compound  case  method  remark  solute-induced change in the work of separation per solute atom in the Rice-Wang model, lowest-energy site on either fracture surface (negative = embrittling) [eV]  change in work of separation per unit area (solute at its most stable site on either fracture surface) [J m-2]  segregation energy at the free surface for the solute in its preferred site on either fracture surface, zero at a substitutional site in bulk CuAl₂ (negative = segregates) [eV]
Si replacing Cu at the (112)[11̄0] STGB in θ-CuAl₂  0.83 nm² per solute atom  DFT-r2SCAN  not checked against measurements; the fracture surfaces are metastable  -0.80  -0.15  -0.60